Calculated properties

When CrF6LiZn (space group P-31c) is calculated with r2SCAN+U, the E_form is -2.9 eV/atom. When AlP2Rb3 (space group Ibam) is calculated with r2SCAN+rVV10, the E_form is -0.6 eV/atom. We ran r2SCAN+rVV10 on C6H3O2NCl2 (space group P-1) and found that its E_form is -0.1 eV/atom. When Li3MnO6Ru (space group C2) is calculated with r2SCAN+U, the E_form is -1.9 eV/atom. When Dy2Na3Se6Sm (space group C2/m) is calculated with r2SCAN+rVV10, the E_form is -2.0 eV/atom. We ran r2SCAN+rVV10 on CdGaInSe2Te2 (space group C2) and found that its E_form is -0.6 eV/atom. We ran r2SCAN meta-GGA on CoScSn3 (space group Cmmm) and found that its E_form is -0.1 eV/atom. We ran r2SCAN meta-GGA on Pt2SnY6 (space group Immm) and found that its E_form is -0.9 eV/atom. When C14H18BrNO3 (space group P-1) is calculated with r2SCAN+rVV10, the E_form is -0.2 eV/atom. When BaNi2S3 (space group P41212) is calculated with r2SCAN meta-GGA, the E_form is -1.1 eV/atom. We ran r2SCAN meta-GGA on Co2Sn (space group Pnma) and found that its E_form is 0.2 eV/atom. When F7Fe6O5 (space group P1) is calculated with r2SCAN+U, the E_form is -2.1 eV/atom. We ran r2SCAN+rVV10 on La3CoBi (space group Pnma) and found that its E_form is -0.6 eV/atom. When Al5Ba2SnSr3 (space group P-6m2) is calculated with r2SCAN meta-GGA, the E_form is -0.4 eV/atom. We ran r2SCAN meta-GGA on ordered Zn3In0.25Ga1.75 (space group R-3m) and found that its E_form is 0.1 eV/atom. We ran r2SCAN meta-GGA on As2Pr (space group P2_1/c) and found that its E_form is -1.2 eV/atom.